DFT results

Crystal & Theory & Remark & Result \\
\hline
film of Fd-3m MgCu2(110) on Cmce Ga(111) & r²SCAN+rVV10 & - & work of separation 2.54 J/m²; shortest distance across 2.41 Å; contact potential -0.17 eV \\
Pnma Ni3B(011) on I4/mcm Ba3SiO5(112) & r²SCAN+rVV10 & - & shortest distance across 1.86 Å; interface dipole 2.92 eV \\
Al0.875Ga0.125N/Al0.3125Ga0.6875N heterojunction, strained to AlN (0001) & HSE06+SOC & - & electron barrier from the first layer into the second -0.787 eV; theoretical first layer's gap 5.327 eV; theoretical second layer's gap 3.965 eV \\
Fd-3m ZnCr2O4(111) on P63/mmc InGaO3(0001) & r²SCAN+rVV10 with HSE06 band edges & - & valence offset (film less substrate) 2.23 eV; conduction offset (film less substrate) 3.19 eV \\
Zn(0001) on TiO2-terminated BaTiO3(001) & r²SCAN+rVV10 with HSE06 band edges & - & electron barrier 0.02 eV \\
Im-3m Nb(110) contact on R-3m B6As(01-12) & r²SCAN+rVV10 with HSE06 band edges & this method failed a lab check: a barrier's change between two metals on one substrate & electron barrier 1.18 eV; hole barrier 2.21 eV \\
film of Pm-3m ScPd3(100) on Pnma Sb2Se3(100) & r²SCAN+rVV10 & - & shortest distance across 2.47 Å; interface dipole 0.06 eV \\
film of P4/nmm ZrSiS(001) on P6/mmm TaB2(10-12) & r²SCAN+rVV10 & - & work of separation 1.59 J/m²; shortest distance across 2.38 Å; contact potential 0.65 eV \\
Fm-3m Pt(100) on P21/c CaTiSiO5(100) & r²SCAN+rVV10 & this method failed a lab check: work of separation & work of separation 1.03 J/m² \\
R-3m CuInO2(01-12) on Fm-3m ScN(100) & r²SCAN+rVV10 & - & work of separation 2.00 J/m²; shortest distance across 2.12 Å; interface dipole 0.75 eV \\
Tl(0001) on baddeleyite-structured ZrO2(−111) & r²SCAN+rVV10 & this method failed a lab check: a work of adhesion's change between two substrates & work of separation 0.50 J/m²; work of adhesion (at most twice the metal's surface energy) 0.50 J/m²; contact angle 86 degrees \\
Rh(001) on N-terminated Ta2N(−12−11) & r²SCAN+rVV10 & this method failed its lab check & work of separation 4.75 J/m²; work of adhesion (at most twice the metal's surface energy) 4.75 J/m²; contact angle 57 degrees \\